Calculated properties

formula  theory  remark  density (d) [g/cm3]  Young's modulus E [GPa]  average coordination number of the cations  mean bond distance [angstrom]  ΔE_form [eV atom⁻¹]
glassy Ti-La-Zr-O (cation ratio Ti:La:Zr = 37:32:31)  r2SCAN+rVV10  a learned potential made the glass  5.280  108  6.49  2.219  -3.60